Calculated properties

Compound, Space group, Case, Theory, Remark, Result
tetragonal Cu2FeGa4, I4/mmm, "-3% equibiaxial strain in (100), other strain components zero", r2SCAN, -, mean NN distance 2.392 Å; d_min(Ga–first shell) 2.355 Å; longest center-to-vertex distance in the Ga coordination polyhedron 2.805 Å
tetragonal FrGaO2, I-42d, "-3.6% equibiaxial strain in (001), other strain components zero", r2SCAN, -, mean NN distance 2.126 Å; d_min(Ga–first shell) 1.820 Å; longest center-to-vertex distance in the Ga coordination polyhedron 1.820 Å
LuSbO4, I41/a, on the lattice of LaSbO4, HSE06, -, mean NN distance 2.000 Å; average Lu-site bond length (8 nearest neighbors) 2.479 Å
Nb, Fddd, "+1.5% biaxial strain in the (010) plane, other dimensions held", PBEsol, -, mean NN distance 2.774 Å; d_min(Nb–first shell) 2.774 Å; longest center-to-vertex distance in the Nb coordination polyhedron 3.008 Å
monoclinic Ba2CaSe4Sr, P2/m, lattice parameters set to Ba2SrCaTe4 values, r2SCAN, -, mean NN distance 3.355 Å; average Se-site bond length (6 nearest neighbors) 3.405 Å
trigonal Hg6S5Se, P31m, -, r2SCAN, doubtful: two programs disagree under PBEsol, mean NN distance 2.575 Å; lattice parameter along the a axis 7.314 Å
MgSnO2, I4mm, "+1% biaxial strain in the (100) plane, other dimensions held", HSE06+D3, -, mean NN distance 2.055 Å; d_min(O–first shell) 2.018 Å; longest center-to-vertex distance in the O coordination polyhedron 2.161 Å
monoclinic O6V2Zn, C2, under +5.4% shear between [010] and [001], PBEsol, -, mean NN distance 1.733 Å; d_min(Zn–first shell) 1.907 Å
rhombohedral H6RuSrZn, R3m, lattice parameters set to SrRuCdH6 values, HSE06, -, mean NN distance 1.809 Å; average Zn-site bond length (9 nearest neighbors) 2.384 Å
tetragonal GeN2Zn, I-42d, "+1% equibiaxial strain in (001), other strain components zero", r2SCAN, -, mean NN distance 1.920 Å; d_min(N–first shell) 1.875 Å; longest center-to-vertex distance in the N coordination polyhedron 2.055 Å
trigonal MnNi2Sc2Sn, P-3m1, lattice parameters set to Sc2MnRu2Sn values, r2SCAN, -, mean NN distance 2.689 Å; average Ni-site bond length (14 nearest neighbors) 3.042 Å
LaPtCu4, P-6m2, on the lattice of SrPtCu4, r2SCAN, -, mean NN distance 2.614 Å; average La-site bond length (18 nearest neighbors) 3.226 Å
2H-Te2W, -, "+1.6% [0001] uniaxial strain, lateral dimensions fixed", r²SCAN+rVV10, -, mean NN distance 2.724 Å; d_min(Te–first shell) 2.724 Å; longest center-to-vertex distance in the Te coordination polyhedron 2.724 Å
monoclinic As2InZn, P2/m, lattice parameters set to InAuAs2 values, r2SCAN, -, mean NN distance 2.602 Å; average Zn-site bond length (6 nearest neighbors) 2.726 Å
ZrAl3-type InPd3, -, "+2% equibiaxial strain in (100), other strain components zero", r2SCAN, -, mean NN distance 2.822 Å; d_min(In–first shell) 2.820 Å; longest center-to-vertex distance in the In coordination polyhedron 2.919 Å
tetragonal AsO5Ta, P4/nmm, "-3.6% [110] uniaxial strain, lateral dimensions fixed", r2SCAN, -, mean NN distance 1.709 Å; d_min(O–first shell) 1.661 Å
hexagonal C2PTa3, P63/mmc, lattice parameters set to Zr3C2P values, r2SCAN, -, mean NN distance 2.377 Å; average first-shell bond length around the Ta site 2.338 Å
monoclinic Au2MgSe2SiTe2, C2, lattice parameters set to Au2CdSiSe2Te2 values, PBEsol, -, mean NN distance 2.485 Å; average Mg-site bond length (4 nearest neighbors) 2.791 Å
orthorhombic AlAs2Ga3Sb2, Pmm2, lattice parameters set to Ga3AlP2Sb2 values, r2SCAN, -, mean NN distance 2.481 Å; average As-site bond length (4 nearest neighbors) 2.452 Å
trigonal CCrV, P3m1, lattice parameters set to HfCrC values, r2SCAN, "doubtful: the cells may be in different spin or electronic states, so their differences needn't come from the stated change", mean NN distance 2.044 Å
orthorhombic GeO2, Pna21, [100] axis strained uniaxially by -1%, r2SCAN, doubtful: two programs disagree under PBEsol, mean NN distance 1.741 Å; d_min(O–first shell) 1.741 Å; longest center-to-vertex distance in the O coordination polyhedron 1.749 Å
tetragonal BrH4N, -, "+1.5% [100] uniaxial strain, lateral dimensions fixed", HSE06+D3, -, mean NN distance 1.254 Å; d_min(H–first shell) 1.032 Å; longest center-to-vertex distance in the H coordination polyhedron 1.032 Å
tetragonal InMnP, P4/nmm, lattice parameters set to MgMnP values, r2SCAN, -, mean NN distance 2.413 Å; average In-site bond length (9 nearest neighbors) 2.889 Å
MgSn2S2Se, Immm, on the lattice of MgPb2S2Se, HSE06, -, mean NN distance 2.812 Å; average Sn-site bond length (6 nearest neighbors) 2.974 Å
orthorhombic CdHg3Se2Te2, Pmm2, lattice parameters set to Hg3ZnSe2Te2 values, PBEsol, -, mean NN distance 2.651 Å; average Cd-site bond length (4 nearest neighbors) 2.676 Å
tetragonal O8SbVY2, I-4m2, lattice parameters set to Y2VAsO8 values, r2SCAN, -, mean NN distance 1.849 Å; average Sb-site bond length (4 nearest neighbors) 1.843 Å
orthorhombic MnPt5, Cmmm, "+2% equibiaxial strain in (010), other strain components zero", r2SCAN, -, mean NN distance 2.767 Å; d_min(Mn–first shell) 2.754 Å; longest center-to-vertex distance in the Mn coordination polyhedron 2.820 Å
orthorhombic AgV3, Cmmm, lattice parameters set to V3Zn values, r2SCAN, -, mean NN distance 2.527 Å; average Ag-site bond length (14 nearest neighbors) 2.817 Å
BaTiAs2, P63/mmc, on the lattice of BaHfAs2, r2SCAN, -, mean NN distance 2.861 Å; average Ti-site bond length (6 nearest neighbors) 2.713 Å
rhombohedral Cd5PbS6, R3, lattice parameters set to PbCd5Se6 values, HSE06, -, mean NN distance 2.666 Å; average S-site bond length (4 nearest neighbors) 2.713 Å
anti-ThCr2Si2-type BiLa2O2, -, under +2.25% shear between [001] and [100], r2SCAN, -, mean NN distance 2.632 Å; d_min(O–first shell) 2.371 Å; longest center-to-vertex distance in the O coordination polyhedron 2.375 Å
CaPtSiGe2, I4mm, "+2.4% biaxial strain in the (110) plane, other dimensions held", r2SCAN, -, mean NN distance 2.611 Å; d_min(Pt–first shell) 2.361 Å; longest center-to-vertex distance in the Pt coordination polyhedron 2.541 Å